Computed values

GGA-PBE gives monoclinic tungsten molybdenum oxide WMoO₆ (C2/m) a formation energy of -2.0 eV atom⁻¹.
PET-OMat-S (machine-learned potential) gives hexagonal scandium tungsten carbide ScWC₂ (P6₃/mmc) a formation energy of -0.5 eV atom⁻¹.
r²SCAN predicts that orthorhombic strontium hafnium titanium oxide Sr₂HfTiO₆ (Pmm2) (remark: doubtful: it includes the strain energy of another functional's geometry) has a formation energy of -3.6 eV atom⁻¹.
PBE+D3(BJ) predicts that Cd3Hg3S5Se (Cm) (remark: doubtful: it includes the strain energy of another functional's geometry) has a formation energy of -0.5 eV atom⁻¹.
GGA-PBEsol predicts that orthorhombic niobium zirconium vanadium silicide NbZrV₂Si₄ (Pmm2) has a formation energy of -0.4 eV atom⁻¹.
GGA-PBEsol predicts that Sn2Ge2TeO (P4mm) (remark: doubtful: it includes the strain energy of another functional's geometry) has a formation energy of -0.1 eV atom⁻¹.
PBE+D3(BJ) predicts that CaGa5 (F-43m) (remark: doubtful: it includes the strain energy of another functional's geometry) has a formation energy of -0.2 eV atom⁻¹.
MACE-MPA-0 (machine-learned potential) predicts that rhombohedral titanium niobium molybdenum carbide Ti₂Nb₂MoC₅ (R-3m) has a formation energy of -0.5 eV atom⁻¹.
GGA-PBEsol predicts that rhombohedral iron silver gallium silicide Fe₂Ag₄GaSi (R-3m) (remark: doubtful: it includes the strain energy of another functional's geometry) has a formation energy of 0.3 eV atom⁻¹.
optB88-vdW predicts that a two-dimensional structure of aluminum gallium cadmium sulfide AlGaCdS₄ has a formation energy of -0.8 eV atom⁻¹.
r²SCAN gives Ge3Sn3N8 (Cc) a formation energy of 0.0 eV atom⁻¹.
SevenNet-0+D3(BJ) (machine-learned potential) gives trigonal scandium indium gallium oxide ScInGa₂O₆ (P-3m1) a formation energy of -2.3 eV atom⁻¹.